Simulation summary

| Compound | Method | Remark | Result |
|---|---|---|---|
| R-3m Ge4As2Te7(0001) on P63/mmc K3Sb(10-10) | r²SCAN+rVV10 | - | work of separation 0.334 J/m²; shortest distance across 3.36 Å; interface dipole 1.82 eV |
| F-43m GaSb(110) on Pbcn AlTaO4(010) | r²SCAN+rVV10 | - | work of separation 0.382 J/m²; shortest distance across 1.98 Å; interface dipole 0.233 eV |
| NbN (10-10) (P-6m2) deposited on MgAg (100) (Pm-3m) | r²SCAN+rVV10 | - | work of separation 2.02 J/m²; shortest distance across 2.11 Å; contact potential 2.02 eV |
| DyCl3 (001) (Cmcm) deposited on RuAs2 (010) (Pnnm) | r²SCAN+rVV10 | - | work of separation 0.271 J/m²; shortest distance across 2.69 Å; interface dipole 0.279 eV |
| Ni2Si (001) (Pnma) deposited on InGaSb2 (112) (P-4m2) [zincblende (110)] | r²SCAN+rVV10 | this method failed a lab check: work of separation | work of separation 1.97 J/m² |
| Ag (111) (Fm-3m) deposited on SiO2 (001) (I-42d), coincidence cell 3 | r²SCAN+rVV10 | this method failed a lab check: work of separation | work of separation 0.868 J/m² |
| R-3m PtCoO2(0001) on I4/mmm TiAl3(112) | r²SCAN+rVV10 | - | work of separation 6.82 J/m²; shortest distance across 2.52 Å; contact potential 1.02 eV |
| GaN (11-20) (P63mc) deposited on HfO2 (110) (Fm-3m), coincidence cell 3 | r²SCAN+rVV10 | - | work of separation 1.56 J/m²; shortest distance across 1.83 Å; interface dipole 1.48 eV |
| P63/mmc Mg(0001) on Cmmm Nb5B6(010) | r²SCAN+rVV10 | - | work of separation 2.77 J/m²; shortest distance across 2.74 Å; contact potential -0.147 eV |
| Bi2O2Se (112) (I4/mmm) deposited on BP (111)A (F-43m), coincidence cell 2 | r²SCAN+rVV10 | - | work of separation 1.42 J/m²; shortest distance across 1.53 Å; interface dipole -1.72 eV |
| Mg (0001) (P63/mmc) deposited on K2O (111) (Fm-3m) | r²SCAN+rVV10 | this method failed a lab check: work of separation | work of separation 0.284 J/m² |
| Fm-3m Cu(100) on F-43m AlAs(100) | r²SCAN+rVV10 | this method failed a lab check: work of separation | work of separation 2.35 J/m² |
| Pm-3m BaZrO3(100) on P42/mnm TiO2(100) | r²SCAN+rVV10 | - | work of separation 1.21 J/m²; shortest distance across 1.76 Å; interface dipole -1.55 eV |
| Pd4S (100) (P-421c) deposited on Rb2PaF7 (11-1) (C2/c) | r²SCAN+rVV10 | this method failed a lab check: work of separation | work of separation 0.308 J/m² |
| Bi2O3 (010) (P21/c) deposited on Ca2SnO4 (010) (Pbam) | r²SCAN+rVV10 | - | work of separation 0.815 J/m²; shortest distance across 2.27 Å; interface dipole 0.452 eV |
| GaSb (110) (F-43m) deposited on ZrSiO4 (100) (I41/amd) | r²SCAN+rVV10 | - | work of separation 0.687 J/m²; shortest distance across 2.04 Å; interface dipole 0.183 eV |